First-principles data

HSE06 on r²SCAN+rVV10 geometries gives HfO2:Ce (Pca2₁, Ce on 6.25% of cation sites) (clamped to the polar phase's (001) plane at +3% biaxial strain, in its own lowest orientation, one quasi-random Hf30Ce2O64 cell) (remark: not checked against measurements) a relative energy with respect to the ferroelectric Pca2_1 film of -20.7 meV per formula unit. HISS + transition-state theory with a kT/h prefactor gives a germanium dangling bond with three silicon neighbors near the interface between SiO2 and relaxed Si0.75Ge0.25(001) (0.5 Å into the Si0.75Ge0.25 from interface 2, total charge 0, reaction: Ge• + H2O → Ge-OH + H) (remark: one path at one site in one model; the released atom ends up bonded, not free; the products have a lower arrangement; not checked against measurements) a log10(k_rev/s⁻¹) with zero-point energy correction at 125 °C of 5.7 and a log10(k_rev/s⁻¹) with zero-point energy correction at 400 °C of 8.9. ωB97M-V/SMD//B3LYP-D4 gives Y(OH)F(H2O)–OY(OH)2(H2O) + H2O (aqueous Y–O cleavage, Y2O3 cluster model) (3 further explicit waters, in pure water, hydrolysis) (remark: this method missed its lab check; includes the metal's uptake of water; the metal may hold too few waters; forms with a further bridge, which can be much lower, were left out) an electronic energy change from isolated reactants to the transition state for yttrium–oxygen bond cleavage of -110.6 kJ mol⁻¹. rev-vdW-DF2 predicts that the reaction 3 AlH3(N(CH3)3)(g) + WF6(g) → W(s) + 3 AlHF2(g) + 3 N(CH3)3(g) + 3 H2(g) (remark: this method missed its lab check, putting depositions too far uphill) has an E_elec(products) − E_elec(reactants) of -3.81 eV, a ΔG at 200 °C with each gas at 1 bar of -7.48 eV, a ΔG at 300 °C with each gas at 1 bar of -8.18 eV and a ΔG at 400 °C with each gas at 1 bar of -8.88 eV. r²SCAN+rVV10//rev-vdW-DF2 gives the reaction MoH2Cp2* + H* → MoHCp2* + H2* on Mo/N-terminated β-Mo2N(001) (remark: the same calculation in rev-vdW-DF2 missed its lab check; an adsorbate's ring lies on the surface, and has nearly left its metal; only an estimate, as no saddle converged) an activation energy Ea (reference: reactants adsorbed separately) of 2.44 eV. harmonic transition-state theory on r²SCAN+rVV10//rev-vdW-DF2 predicts that the elementary step CH3OH* ⟶ CH2OH* + H* on a Ru(10-15) surface precovered with 4-isopropyltoluene at 0.6 nm⁻² (1.69 nm² cell, cymene: p-cymene) (remark: the same calculation in rev-vdW-DF2 missed its lab check on clean surfaces' barriers; the search may have missed a lower arrangement of the layer; any barrier to entering the layer is left out) has a log10(reaction probability per collision from the gas) at 300 °C, site blocking by the layer ignored of 0.0. HSE06 on r²SCAN geometries gives an O atom (bonded to 2 In and 2 Zn; 2.59 Å from the defect) at an O vacancy holding one H (charge +1; as H on metal; the missing O was bonded to 3 In and 1 Zn; nearest metals In at 2.0 Å, In at 2.3 Å, Zn at 2.6 Å, In at 2.7 Å and In at 3.6 Å) in amorphous In-Zn oxide (In:Zn = 1:3) (remark: such values missed their lab check; a learned potential made the glass) a ¹⁷O C_Q of -3.52 MHz. HSE06 on r²SCAN geometries predicts that an O atom (bonded to 3 In and 1 Zn; 2.61 Å from the defect) at an O vacancy holding one H (charge +1; as H on metal; the missing O was bonded to 3 In; nearest metals In at 2.1 Å, In at 2.3 Å, In at 2.5 Å, In at 3.1 Å and In at 3.2 Å) in amorphous In-Ga-Zn oxide (In:Ga:Zn = 4:1:1) (remark: such values missed their lab check; a learned potential made the glass) has a ¹⁷O C_Q of 1.98 MHz.